Simulation summary

hybrid DFT (HSE06) gives InGaO2 in R-3m a calculated VBM–CBM gap of 0.0 eV. DD-RSH-CAM with spin-orbit coupling gives wurtz-stannite Cu₂ZnSiS₄ a calculated VBM–CBM gap of 3.3 eV. As measured, it has a band gap of 2.97 eV (wurtz-stannite, 300 K, indirect).